| compound | space group | theory | result |
|---|---|---|---|
| CrTa$_{4}$Te$_{4}$ | Pbam, orthorhombic | r2SCAN+rVV10 | net magnetization 0.0 μ_B/atom |
| CeNa$_{2}$S$_{4}$U | P2/m, monoclinic | r2SCAN meta-GGA | μ_0M_s 0.24 T |
| Be$_{9}$Ta$_{2}$Ti | R-3m, rhombohedral | r2SCAN meta-GGA | absolute value of the nuclear quadrupole coupling constant of tantalum 1195 MHz; frequency of the uppermost Ta NQR line 256 MHz |
| Pt$_{2}$Pu | Fd-3m, cubic | r2SCAN meta-GGA | L* 79; CIELAB a* (+ red, − green) 0.00; b* value -1; C* value in CIELAB color space 1 |
| Mn$_{2}$P$_{2}$Sr | I4/mmm, tetragonal | r2SCAN meta-GGA | average volume of strontium atoms by Bader partitioning 19.5 Å³; average volume of manganese atoms by Bader partitioning 12.6 Å³; average volume of phosphorus atoms by Bader partitioning 27.0 Å³ |
| Ag$_{4}$Ca$_{5}$Ge | P4/mmm, tetragonal | r2SCAN meta-GGA | formation energy from the elements -0.4 eV atom⁻¹ |
| La$_{2}$NiRh$_{2}$ScSn$_{3}$ | Amm2, orthorhombic | r2SCAN meta-GGA | absolute value of the nuclear quadrupole coupling constant of scandium 7.85 MHz; frequency of the uppermost Sc NQR line 1.66 MHz; electric field gradient V$_{zz}$ at Ni 2.01 ×10²¹ V/m²; EFG asymmetry parameter η at the Ni site 0.33; absolute value of the nuclear quadrupole coupling constant of nickel 7.86 MHz; frequency of the uppermost Ni NQR line 4.00 MHz |
| AgCuMgZn | F-43m, cubic | r2SCAN meta-GGA | formation energy from the elements -0.1 eV atom⁻¹ |